Simulation summary

According to PBEsol+SOC, CrB (chromium monoboride) (No. 194) has a density of states within about 0.2 eV of the Fermi level of 0.685 states/eV per atom.
At the GAM level, Nb4P5 (I4/m) (+1% biaxial strain in the (001) plane, other dimensions held) shows a density of states within about 0.2 eV of the Fermi level of 0.480 states/eV per atom.
At the MS0 level, LaAgSe (No. 129) shows a density of states within about 0.2 eV of the Fermi level of 0.158 states/eV per atom.
At the PBEsol+SOC level, MgCo4Ga3 (No. 123) shows a density of states within about 0.2 eV of the Fermi level of 0.327 states/eV per atom.
At the r2SCAN meta-GGA level, Ir8Ge (I4/mmm) shows a density of states within about 0.2 eV of the Fermi level of 1.137 states/eV per atom.
At the GGA-PBEsol level, Cd3SeTe2 (I4/mmm) shows a density of states within about 0.2 eV of the Fermi level of 0.373 states/eV per atom.
According to r2SCAN meta-GGA, Ba2PdNiSb2 (No. 187) (+2.4% biaxial strain in the (0001) plane) has a density of states within about 0.2 eV of the Fermi level of 0.727 states/eV per atom, a spin polarisation near the Fermi level of -39.81 %, a largest spin moment on one atom of 0.451 μB, an energy relative to the unstrained cell of 13.24 meV/atom and a mean in-plane stress, positive in tension of 2.878 GPa.
At the GGA-PBEsol level, Pt5Ni4Cu (P4/mmm) shows a density of states within about 0.2 eV of the Fermi level of 1.419 states/eV per atom, a spin polarisation near the Fermi level of -35.59 %, a largest spin moment on one atom of 0.624 μB, a magnetocrystalline anisotropy (positive for an easy axis) of 0.355 meV/atom, a magnetocrystalline anisotropy per volume (positive for an easy axis) of 4.403 MJ/m³ and an orbital moment of the most magnetic element of 0.015 μB.
According to rVV10, 1T-titanium ditelluride (No. 164) (-0.5% uniaxial strain along [11-20]) has a density of states within about 0.2 eV of the Fermi level of 0.519 states/eV per atom, a mean Fermi velocity of 3.775 10⁵ m/s, an energy relative to the unstrained cell of 0.127 meV/atom and a uniaxial stress, positive in tension of -0.326 GPa.
At the GGA-PBEsol level, hexagonal diplatinum silicide (+1.12% shear strain between [0001] and [1-100]) shows a density of states within about 0.2 eV of the Fermi level of 0.203 states/eV per atom, an energy relative to the unstrained cell of 0.566 meV/atom and a shear stress of 1.128 GPa.
At the mBEEF level, LaCdIn2Al4 (P4/mmm) shows a density of states within about 0.2 eV of the Fermi level of 0.325 states/eV per atom.
According to r2SCAN meta-GGA, Ca3Y (No. 65) (at 4 GPa) has a density of states within about 0.2 eV of the Fermi level of 1.474 states/eV per atom and a mean Fermi velocity of 1.892 10⁵ m/s.
According to WC, CaY2GaO (No. 123) has a density of states within about 0.2 eV of the Fermi level of 0.407 states/eV per atom.
According to vdW-DF-cx, W4IrPt3 (No. 42) has a density of states within about 0.2 eV of the Fermi level of 0.571 states/eV per atom.
According to HSE12s, hexagonal WC (P-6m2) has a density of states within about 0.2 eV of the Fermi level of 0.092 states/eV per atom.
According to r2SCAN meta-GGA, Co6PtNi (No. 12) has a density of states within about 0.2 eV of the Fermi level of 0.794 states/eV per atom, a spin polarisation near the Fermi level of -67.57 % and a largest spin moment on one atom of 2.004 μB.